First-principles data

Calculations on C2/m β-Ga2O3 with 2.5% Ta substitution on the Ga sublattice (9.5×10²⁰ dopants/cm³) (neutral impurity under periodic boundary conditions, site surrounded by 6 O, site-symmetry group m (Cs), cell held at the undoped r2SCAN lattice, without spin-orbit coupling) with DFT (r2SCAN) (remark: not checked against measurements; one dopant per cell can't show mixed charge states) yield a number of conduction-band electrons per donor of 1.
With LAK on r2SCAN geometries, we obtain for Si-doped GaAlAs2 (P-4m2, 6.25% of Ga sites substituted, 6.8×10²⁰ cm⁻³) (ordered alloy, periodically repeated neutral dopants, lattice constants fixed at the undoped r2SCAN values, no SOC) (remark: not checked against measurements) a number of conduction-band electrons per donor of 1.
Calculations on α-Ga2O3:Cl (R-3c) with Cl_O on 2.08% of O sites, 1.3×10²¹ cm⁻³ (periodic dopants in the neutral charge state, lattice vectors of the r2SCAN-relaxed undoped host, spin-orbit effects omitted) with TASK on r2SCAN geometries (remark: not checked against measurements) yield a number of conduction-band electrons per donor of 1.
With DFT (r2SCAN), we obtain for Pmc21 MgZnO2 doped with 1.3×10^21 cm^-3 Ta on Mg sites (6.25% substitution) (ordered alloy, periodic array of neutral dopants, at the undoped r2SCAN lattice, site symmetry 1, no spin-orbit coupling) (remark: not checked against measurements; another form is close in energy, and other methods may prefer it; one dopant per cell can't show mixed charge states) a number of conduction-band electrons per donor of 1.
Calculations on InSb (F-43m) with Se replacing 3.12% of the Sb atoms (4.5×10²⁰ cm⁻³) (periodic doping, neutral charge state, lattice vectors held at pristine r2SCAN+rVV10 values, SOC off) with HSE06 on r2SCAN geometries (remark: not checked against measurements) yield a number of conduction-band electrons per donor of 1 and a calculated host bandgap before doping of 0.317 eV.
Calculations on wurtzite-structure CdSe (P6₃mc) with an In concentration of 1.1×10²¹ cm⁻³, i.e. 6.25% of the Cd replaced (periodic doping, neutral charge state, lattice vectors held at pristine r2SCAN+rVV10 values, SOC off) with TASK on r2SCAN geometries (remark: not checked against measurements) yield a number of conduction-band electrons per donor of 1.
Calculations on heavily rhenium-doped β-Ga2O3 (C2/m) with dopants occupying 4.17% of the gallium sites (1.6×10²¹ atoms/cm³) (neutral impurity under periodic boundary conditions, site surrounded by 6 O, site-symmetry group m (Cs), cell held at the undoped r2SCAN lattice, without spin-orbit coupling) with DFT (r2SCAN) (remark: not checked against measurements; one dopant per cell can't show mixed charge states; dopant states pin the Fermi level, so the carrier count is an estimate) yield a number of conduction-band electrons per donor of 0.22.
With DFT (r2SCAN), we obtain for Zn2SnO4 (P4122) with Hf on 6.25% of the Zn sites (1.5×10²¹ cm⁻³) (periodic array of neutral dopants, site beside 6 O, at the undoped r2SCAN lattice, site symmetry 2, no spin-orbit coupling) (remark: not checked against measurements; another form is close in energy, and other methods may prefer it) a number of conduction-band electrons per donor of 2.